DFT results

## V4ZnSi3 [#140]
r²SCAN results
energy of formation: -0.46 eV per atom